DFT results

Calculations on the Sc2HfIr3 (110) surface (P4/mmm, #123) (4.4 Å slab) with r²SCAN yield a surface energy of 1.85 J/m². Calculations on the YPtAg2 (100) surface (I4/mmm, #139) (6.0 Å slab) with GGA-PBEsol yield a surface energy of 1.61 J/m². Calculations on the (11-20) surface of Co3Ag (P-6m2) (5.2 Å film) with EAM (force field) yield a surface energy of 1.65 J/m². Calculations on the MgTaNi2 (110) surface (P4/mmm, #123) (8.7 Å slab) with PET-OMat-S (machine-learned potential) yield a surface energy of 1.60 J/m². Calculations on the Co2Ni (001) surface (I4_1/amd, #141) (10.3 Å slab) with EAM (force field) yield a surface energy of 1.99 J/m². With r2SCAN+D3(BJ), we obtain for the (101) surface of YB2C2 (I4/mcm) (6.4 Å film) a surface energy of 2.04 J/m². With r²SCAN, we obtain for the SrNi2ZnF8 (010) surface (Cmmm, #65) (10.5 Å slab) a surface energy of 0.44 J/m². With HSE, we obtain for the In4AlPSb4 (100) surface (Imm2, #44) (8.9 Å slab) a surface energy of 0.41 J/m². Calculations on the Al2NP (110) surface (Pmc2_1, #26) (9.0 Å slab) with PET-OMAD-S+D3(BJ) (machine-learned potential) yield a surface energy of 1.31 J/m². With HSE, we obtain for the IrCo (001) surface (I4_1/amd, #141) (5.6 Å slab) (remark: doubtful: it includes the strain energy of another functional's geometry) a surface energy of 2.29 J/m². With vdW-DF2, we obtain for the λ-manganese(IV) oxide (001) surface (4.0 Å slab) (remark: not the ground state; doubtful: it includes the strain energy of another functional's geometry) a surface energy of 0.99 J/m². Calculations on the BaPd2Ga (010) surface (Pmmn, #59) (13.9 Å slab) with GGA-PBEsol yield a surface energy of 1.07 J/m².